First-principles data

When Pb4Cd2S3Se3 (C2/m) is calculated with PET-OMat-S (machine-learned potential), the isotropic shear modulus μ (Hill approximation) is 21.42 GPa, the Young's modulus E in the Hill approximation is 56.49 GPa, the VRH Poisson's ratio is 0.319, the longitudinal wave velocity of the polycrystalline aggregate is 3.329 km s⁻¹, the transverse elastic wave velocity in the polycrystal is 1.717 km s⁻¹ and the Debye temperature from elastic constants is 192.2 K.

When Y4Si2N (I4/mmm) is calculated with DFT-LDA (remark: doubtful: it includes the strain energy of another functional's geometry), the enthalpy of formation is -1.11 eV/atom.

We ran QSGW on ScSiTe3 (P-31m) and found that its theoretical VBM–CBM gap is 1.64 eV.

We ran HSE on ZrMo2O8 (zirconium molybdenum oxide) (C2/c) and found that its theoretical VBM–CBM gap is 4.36 eV.

We ran r²SCAN on the Er-Au-Cu compound ErAuCu4 (F-43m) and found that its electronic density of states near the Fermi level (within about 0.2 eV) is 0.676 states/eV per atom, its near-EF spin polarization is -17.77 % and its maximum local spin moment is 2.918 μB.

When Sc6Co4NiPd (I4/mmm) is calculated with PET-OMat-S (machine-learned potential), the isotropic shear modulus μ (Hill approximation) is 44.14 GPa, the Young's modulus E in the Hill approximation is 116.6 GPa, the highest zone-center phonon frequency of the computed cell is 279.9 cm⁻¹, the Sc3Co2Pd–Sc3Co2Ni mixing energy (P4/mmm endmembers as reference) is 6.380 meV per atom, the VRH Poisson's ratio is 0.321 and the longitudinal wave velocity of the polycrystalline aggregate is 5.354 km s⁻¹.

When ZnHg3SeTe3 (R3m) is calculated with optB88-vdW (remark: doubtful: the gap is so narrow that the bands may be crossed or inverted), the theoretical minimum direct band gap is 0.021 eV.

We ran HSE on CsCl-type SrTe (Pm-3m) and found that its mean atomic volume is 33.6 Å^3/atom.

When NaH2N (C2) is calculated with MACE-MPA-0 (machine-learned potential), the enthalpy of formation is -0.43 eV/atom. Experiment gives NaH2N (Fddd) a formation enthalpy of -123.8 kJ/mol (298.15 K).

When ordered Ba0.25Sr0.75O (Cmmm) is calculated with HSE, the unit-cell edge length a is 7.438 Å, the b lattice parameter is 10.51 Å, the c-axis length is 3.711 Å, the volumetric mass density is 5.316 g cm⁻³, the mean nearest-neighbour (NN) spacing is 2.600 Å and the avg. distance from Sr to its 6 NNs is 2.610 Å.

We ran GGA-PBEsol on LaFe2Si2 (I4/mmm) and found that its lowest optical phonon frequency at Γ (imaginary shown as negative) is 145.6 cm⁻¹.

We ran AM05 on 312 MAX phase Ti3C2Ge (under biaxial strain of +0.8% in the (0001) plane) and found that its electronic density of states near the Fermi level (within about 0.4 eV) is 0.321 states/eV per atom.

When BiInSb2S6 (Cm) is calculated with rVV10 (remark: without LO-TO splitting), the highest Γ-point phonon frequency is 277 cm⁻¹.

We ran r2SCAN+rVV10 on the In-Ni-Cu compound In2NiCu (P4/mmm) and found that its mean atomic volume is 15.6 Å^3/atom.

When BaSrLaNbO6 (Cm) is calculated with HSE, the theoretical VBM–CBM gap is 4.79 eV.

When Rb2Al2SiGe (Amm2) is calculated with r2SCANh, the theoretical VBM–CBM gap is 0.81 eV.

We ran GGA-PBEsol on Pb4O2F2IBr (Cmm2) and found that its longitudinal wave velocity of the polycrystalline aggregate is 2.681 km s⁻¹, its transverse elastic wave velocity in the polycrystal is 1.442 km s⁻¹ and its Debye temperature from elastic constants is 170.1 K.

When the Y-Sc-Ag compound YScAg4 (Cmmm) is calculated with r²SCAN, the theoretical VBM–CBM gap is 0.00 eV.

When RbB3S5 (P1) is calculated with r2SCAN+SOC (remark: doubtful), the hole effective mass mh* harmonically averaged over directions is 2.738 m_e.

When the Mg-Cu-In compound Mg2Cu3In (Cmmm) is calculated with PET-OMat-S (machine-learned potential) (remark: without LO-TO splitting), the highest Γ-point phonon frequency is 278 cm⁻¹.

We ran r2SCAN+rVV10 on MoN2F4 (P-1) and found that its enthalpy of formation is -1.83 eV/atom.

When InAl2PN2 (P3m1) is calculated with PET-MAD-S 1.6 (machine-learned potential), the enthalpy of formation is -0.69 eV/atom.

We ran MS0 on the Cd-Ir-Sn compound CdIr2Sn2 (P-3m1) and found that its enthalpy of formation is -0.11 eV/atom.

We ran HSE on Mn2CoGa (F-43m) (+1.2% biaxial strain in the (001) plane) and found that its mean atomic volume is 14.3 Å^3/atom.